optB88-vdW//rev-vdW-DF2 run on CH₃C(CH₃)NH* → CH₃C(CH₃)N* + H* on the Al-terminated NiAl(100) surface (remark: the same calculation in rev-vdW-DF2 missed its lab check) finished: forward barrier Ea,fwd, referenced to the adsorbed reactant = 1.51 eV, saddle-point energy with respect to the gaseous reactant = -1.06 eV
DFT-r2SCAN run on TiN (Fm-3m), Rh hopping between interstitial positions finished: Bader charge of Rh in the lowest-energy configuration = 0.04 e, magnetic moment of Rh in the lowest-energy state = 0 Bohr magnetons, defect-induced volume change upon relaxation, lowest-energy state = 24.8 Å³, shortest Rh–N interatomic distance in the most stable configuration = 2.00 angstrom, shortest Rh–Ti interatomic distance in the most stable configuration = 2.08 angstrom
DFT-r2SCAN run on a-In-Ga-O (cation ratio In:Ga = 1:5), In atom (bonded to 6 O; 3.97 Å from the defect) at interstitial H (charge -1; as H on metal; nearest metals Ga at 1.5 Å, Ga at 2.2 Å, Ga at 2.6 Å, Ga at 3.2 Å and Ga at 3.3 Å) (remark: such values missed their lab check, which had only other elements; a learned potential made the glass; usually not the lowest form at this charge) finished: ¹¹⁵In quadrupolar coupling constant C_Q = 215 MHz, EFG asymmetry parameter η = 0.86
ωB97M-V//r2SCAN+rVV10 run on EtOH adsorbed on β-Si3N4(0001) with 6.0 Si-H and 6.0 NH per nm², adsorbed without dissociation, 0.67/nm² (remark: not checked against measurements) finished: adsorption energy, negative when adsorption is favourable = -0.55 eV
r2SCAN+rVV10 run on polar orthorhombic (Pca21) HfO2 with Ho on 18.8% of the cation sites and compensating vacancies on 4.69% of the O sites, stress-free, one quasi-random Hf26Ho6O61 cell (remark: not checked against measurements; the polar phase is strongly distorted) finished: arithmetic mean of the Voigt and Reuss bulk moduli = 215 GPa, shear modulus (Voigt–Reuss–Hill average) = 93 GPa
DFT-r2SCAN run on a-In-Ga-O (cation ratio In:Ga = 1:1), O atom (neighbours Ga at 1.86 Å (which has 4 O), Ga at 1.93 Å (4 O), In at 2.15 Å (5 O); 2.95 Å from the defect) at an O vacancy with one H 3.2 Å away (charge 0; as H on metal; the missing O was bonded to 1 In and 2 Ga; the metals nearest to the vacant site are In at 1.6 Å, Ga at 2.0 Å, Ga at 2.7 Å, Ga at 3.5 Å and In at 3.7 Å) (remark: a learned potential made the glass; this form is never the stable one in HSE06) finished: l = 0 component of the spin population in the atom's PAW augmentation sphere = 0.005 electrons, p spin population ρp inside the atom's PAW sphere = 0.056 electrons
r2SCAN+rVV10//rev-vdW-DF2 run on the reaction Al(acac)(CH3)2* → Al(acac)(CH3)* + CH3* on Al-terminated Ni2Al3(10-11), acac: acetylacetonate (remark: this method puts whole depositions too far uphill) finished: ΔE of reaction with adsorbates at infinite separation = -0.25 eV
DFT (LDA) run on germanium-doped rocksalt ZnO, dopant site fraction 4.17%, compensating cation-vacancy site fraction 4.17%, fully relaxed Zn₄₄Ge₂O₄₈ supercell, one special quasi-random structure (remark: the same calculation in r2SCAN+rVV10 missed its lab check) finished: energy referenced to the wurtzite polymorph = 139.9 meV per formula unit